Q: What does r2SCAN meta-GGA give for BaPdSi2 (#166)?
A: The ρ(300 K) is 33.6 micro-ohm cm.

Q: What does HISS give for Ag2Al5 (#12)?
A: The calculated bandgap is 0.00 eV.

Q: What does r2SCAN+rVV10 give for GeTe2 (germanium ditelluride) (#186)?
A: The formation energy is 0.07 eV atom⁻¹.

Q: What does r2SCAN meta-GGA give for SrCaS2 (#166) ((10-10) plane strained biaxially by +3%)?
A: The strain component in the direction normal to (10-10) is -1.911 %.

Task: estimate the vdW-DF2 result for Al2PSb (#160) (under uniaxial strain of +2.25% in the [0001] direction) (remark: doubtful: the gap is so narrow that the bands may be crossed or inverted).
Answer: calculated Eg^dir 0.119 eV

Q: What does r2SCAN meta-GGA give for CsK3H4S4 (#160)?
A: The static relative permittivity is 6.9.

Task: estimate the HSE06 hybrid DFT result for NbRu3B (Pm-3m).
Answer: Poisson's ratio (Voigt–Reuss–Hill average) 0.233, polycrystalline longitudinal elastic wave velocity vl 7.363 km/s, polycrystalline transverse sound velocity 4.344 km/s and θD from the mean sound velocity 609.0 K

Q: What does r2SCAN meta-GGA give for La2SeSO6Cl2 (Pm)?
A: The static relative permittivity is 8.7.